Simulation summary

Within derived from AMSET without the carriers' screening of phonons (r²SCAN's bands fitted to HSE06's, with spin-orbit coupling), and from the phonons' Boltzmann equation (r²SCAN+rVV10), trigonal Cs<sub>2</sub>NaSn<sub>3</sub>Sb<sub>3</sub> (space group P3m1) (temperature: 300) is found to have a peak n-type ZT at 600 K with the lattice thermal conductivity scaled from 300 K of 1.85.
Within DFT (r2SCAN), hexagonal BN (space group P-6m2) is found to have a piezoelectric d coefficient for hydrostatic loading of 0.0 pC/N, a maximum shear-mode piezoelectric charge coefficient of 1.0 pC/N and a largest squared coupling factor of the thickness-shear mode of 0.7 %.
Within r²SCAN+rVV10, orthorhombic RhPtSb (space group Pnma) is found to have a net spin moment of 0.0 Bohr magnetons per atom.
Within r²SCAN+rVV10, the orthorhombic ordered In<sub>0.2</sub>Ga<sub>0.8</sub>S(110) surface (space group Pnnm) is found to have a surface energy σ of 0.5 J/m².
Within DFT (r2SCAN), Rb4Si5O12 (space group P42/n) (temperature: 300) is found to have a lattice thermal conductivity along the c axis at room temperature (BTE, r2SCAN) of 2.74 W/mK.
Within r²SCAN+rVV10, K2ZnMo2O8 (space group P-4) is found to have a theoretical density of 3.36 g/cm³, a formation energy with respect to competing phases of 65 meV atom⁻¹ and a cohesive energy per atom of 5.07 eV/atom.
ScTaCo2Bi2 (space group I-42d) was studied in DFT (r2SCAN), where its K<sub>0</sub> equals 132 GPa.
the tetragonal SrMnSn(001) surface (space group P4/nmm) was studied in DFT (r2SCAN), where its surface energy σ equals 0.4 J/m².
cubic K<sub>3</sub>SbTe<sub>3</sub> (space group P2<sub>1</sub>3) was studied in r²SCAN+rVV10, where its shear modulus G equals 8 GPa and its elastic modulus (E) equals 19 GPa.
triclinic Ca<sub>2</sub>V<sub>5</sub>O<sub>14</sub> (space group P1) (temperature: 300) was studied in Boltzmann equation in PET-OMat, on a structure that the potential relaxed and DFT didn't, where its average phonon broadening relative to mode frequency at room temperature from the BTE with a machine-learning force field equals 5.26 %, its ratio of coherences' conductivity κ<sub>C</sub> to total lattice thermal conductivity at room temperature (Boltzmann equation, machine-learned force field) equals 39.73 %, its four-phonon scattering fraction for heat-carrying phonons at room temperature (BTE, MLIP) equals 18.7 % and its phonon mean-free-path at a normalised accumulated thermal conductivity of 0.5 at room temperature (Peierls–Boltzmann equation, ML interatomic potential) equals 11.3 nm.
Within DFT (r2SCAN), hexagonal CsGa<sub>3</sub>F<sub>9</sub> (space group P6/mmm) is found to have a theoretical density of 4.51 g/cm³, a formation energy with respect to competing phases of 108 meV atom⁻¹, a cohesive energy per atom of 4.09 eV/atom and a total density of states (TDOS) at E<sub>F</sub> of 0.06 per eV per atom.
Within DFT (r2SCAN), the orthorhombic YTa<sub>2</sub>O<sub>6</sub>(111) surface (space group Pmc2<sub>1</sub>) is found to have a surface energy σ of 1.1 J/m².
Within DFT (r2SCAN), orthorhombic Mo<sub>4</sub>RuAl<sub>6</sub>B<sub>4</sub> (space group Immm) (spin-orbit: if heavy) is found to have a 300 K resistivity of 8-nm-wide square nanowires from r2SCAN, corrected for spin-orbit interaction where applicable of 30.3 μΩ-cm.
Within DFT (r2SCAN), the monoclinic Zr<sub>3</sub>NbN<sub>4</sub>(31-1) surface (space group C2/m) is found to have a surface energy σ of 1.5 J/m².
Within Boltzmann equation in PET-MAD, on a structure that the potential relaxed and DFT didn't, with V's mass set to 92.9, LaMg2VN4 (space group P3121) (temperature: 300, mass of: V, mass: 92.9) is found to have a coherence fraction κ<sub>C</sub>/κ<sub>L</sub> at room temperature (MLIP, BTE, one element's mass changed) of 20.54 %, a proportion of heat-carrying phonon scattering due to 4-phonon interactions at room temperature (Peierls-Boltzmann equation, machine-learning force field, one element assigned a different mass) of 6.4 %, a κ-weighted median phonon MFP at room temperature with mass substitution on one element (Boltzmann transport, ML force field) of 14.3 nm, an a-axis phonon thermal conductivity κ<sub>ph</sub> at room temperature (Boltzmann transport, machine-learned force field, one element's mass artificially changed) of 2.21 W/mK, a lattice thermal conductivity along the b axis at room temperature from the Boltzmann transport equation using a machine-learning potential with the atomic mass of one element changed of 2.21 W/mK and a c-axis κ<sub>L</sub> at room temperature (MLIP, phonon BTE, one element's mass modified) of 2.52 W/mK.
Within r²SCAN+rVV10, tetragonal Hg<sub>2</sub>SiSe<sub>4</sub> (space group I-42m) is found to have a formation energy of -0.4 eV/atom.